crystal; symmetry; system; method; mean atomic volume [A^3/atom]
ordered In0.5Ga0.5N; P3m1; -3% (0001) biaxial strain; DFT (PBEsol); 12.8
Heusler HfCu2Al; -; -; DFT (PBEsol); 14.4